[r²SCAN on r²SCAN+rVV10 geometries] hydroxylated α-Al2O3(0001) surface with 15.3 bridging OH groups per nm², surface O atom (bonded to 2 Al, and to Ga of the adsorbate; accepting an H bond from O; level with the adsorbate-free surface's top heavy atom) beside the adsorbed product of the step O-H* + GaEt3 → O-GaEt2* + C2H6, θ = 0.73 nm⁻² (remark: the product may have lower forms): atoms-in-molecules (AIM) charge on O in the ground state = -1.51 e, Bader atomic charge q(O) in the core-hole final state, hole charge counted = -0.88 e
[r2SCAN] indium zinc oxide (amorphous, 5 In per 1 Zn), O atom (bonded to 2 In and 2 Zn; 3.37 Å from the defect) at an O vacancy holding one H (charge +1; as H on metal; the missing O was bonded to 4 In; nearest metals In at 2.0 Å, In at 2.2 Å, In at 2.8 Å, In at 3.0 Å and In at 3.6 Å) (remark: such values missed their lab check; a learned potential made the glass): oxygen-17 quadrupolar coupling C_Q = -3.03 MHz, quadrupolar asymmetry parameter η_Q = 0.82
[r²SCAN on r²SCAN+rVV10 geometries] clean (001)-oriented monoclinic HfO2 surface, surface O atom (bonded to 2 Hf, and to B of the adsorbate; 0.1 Å below the adsorbate-free surface's top heavy atom; one of 2 alike) beside reacted BCl3 (split into BCl2 (on Hf and O) and Cl (on Hf)), θ = 0.95 nm⁻² (remark: the surface is metastable, as it has a lower form; other products may be lower): atoms-in-molecules (AIM) charge on O in the ground state = -1.49 e, Bader atomic charge q(O) in the core-hole final state, hole charge counted = -0.89 e, initial-state O 1s CLS range over like atoms (max − min) = 0.11 eV
[r²SCAN ΔSCF on r²SCAN+rVV10 geometries] pristine tungsten (110) substrate, Si atom (in C5H15N2Si; bonded to 2 N and C, and to 2 W of the surface) of reacted SiMe2(NMe2)2 (split into C5H15N2Si (on W) and CH3 (on W)), θ = 0.88 nm⁻² (remark: its lab check passed, but had no case like this; other products may be lower): Si 2p3/2 binding energy (referenced to the Fermi level, calibrated to one measured line) = 100.20 eV
[r2SCAN] amorphous InGaZnO4, O atom (bonded to 1 Ga and 2 Zn; 1.70 Å from the defect) at interstitial H (charge +1; as a hydroxyl; nearest metals Ga at 2.4 Å, Zn at 2.6 Å, Ga at 2.6 Å, Ga at 3.1 Å and Zn at 3.1 Å) (remark: not checked against measurements; a learned potential made the glass; without the cell's charged background, about 0.2 eV higher per unit of positive charge; with the core hole its sign may differ): initial-state oxygen 1s core-electron binding energy minus its mean value in the film without defects = 0.50 eV, initial-state oxygen 1s core-electron binding energy minus that of the same atom without the defect = 0.55 eV
[transition-state theory on ωB97M-V//r²SCAN+rVV10] amorphous SiO2 with a methylated surface, used as a model of SiOCH, having 2.8 Si-CH3 and 1.4 OH per square nanometer, reaction OH* + EtOH → OEt* + H2O (EtOH = ethanol), A = 1.45 nm², P = 10 Pa (remark: r2SCAN+rVV10 missed its lab check on sticking probabilities; one patch of a glass that a learned potential made; the slab may have a lower form; with estimated vibrations): common logarithm of the net per-site reaction rate in s⁻¹ at 150 °C, competition from other reactions ignored = -7.2, common logarithm of the net per-site reaction rate in s⁻¹ at 250 °C, competition from other reactions ignored = -5.9, common logarithm of the net per-site reaction rate in s⁻¹ at 350 °C, competition from other reactions ignored = -5.0, common logarithm of the net per-site reaction rate in s⁻¹ at 450 °C, competition from other reactions ignored = -4.4
[r²SCAN+rVV10//rev-vdW-DF2] net reaction Ru(CO)5 → Ru + 5 CO (solid Ru, gas-phase Ru(CO)5 and CO) (remark: this method missed its lab check, putting depositions too far uphill): electronic contribution to the reaction energy = 3.63 eV, free energy of reaction, ΔG_r, at 200 °C and a partial pressure of 1 bar for each gas = 0.71 eV, free energy of reaction, ΔG_r, at 300 °C and a partial pressure of 1 bar for each gas = 0.15 eV, free energy of reaction, ΔG_r, at 400 °C and a partial pressure of 1 bar for each gas = -0.39 eV
[ωB97M-V//r²SCAN+rVV10] SiH2(NMe2)2 adsorbed on β-Si3N4(0001) with 6.0 NH2 and 6.0 NH per nm², intact molecule, surface coverage 0.67 nm^-2 (remark: not checked against measurements): E_ads (negative for stable adsorption) = -0.60 eV
[PBE0-D3(BJ)//ωB97X-D3(BJ)] gas-phase dissociative electron attachment e⁻ + HfCp2(NH2) → HfCp2 + NH2⁻ (remark: not checked against measurements; a ground state's spin is unsure): minimum energy thermochemically required for the reaction at 0 K = 3.89 eV
[r2SCAN] Al self-diffusion along the coincidence interface of Al(111) with N-terminated TiN(111), matched at 13:12 surface cells, rotated by 16.1°, TiN strained by -1.7% and -1.7% (remark: this method missed its lab check; an idealized interface; may depend on the cell's width; the clean interface may be only metastable): migration energy of the Al self-interstitial atom (SIA) in the [-101] direction = 0.15 eV, migration energy of the Al self-interstitial atom (SIA) in the [1-21] direction = 0.15 eV
[PBEsol] 5-atom Rh cluster adsorbed on Si(111) whose top Si atoms each carry one CH3, lowest-energy isomer identified, without surface reaction (remark: the same calculation in r2SCAN+rVV10 missed its lab check; may include a change of the surface itself; an atom lies within the surface; includes the cost of raising sunken adatoms to the surface): E_b = [n E_adatom/slab − E_cluster/slab − (n − 1) E_slab]/n = -1.95 eV
[a mean-field microkinetic model on rev-vdW-DF2 (worse than guessing on published processes)] thermal ALD of Mo3Si on Si-terminated Mo3Si(110) using Mo(C6H6)2 and then SiH3CH3, doses: 10 Pa for 2 s then 100 Pa for 10 s, with 5 s purges (remark: this model missed its lab check; the model has no sink for the precursor's carbon, so any that stays limits growth; no growth of Mo3Si, with solid C favoured; that may be false, as this functional puts deposition too far uphill): net per-cycle Mo growth at 200 °C = 0.00 atoms/nm², net per-cycle Si growth at 200 °C = 0.00 atoms/nm²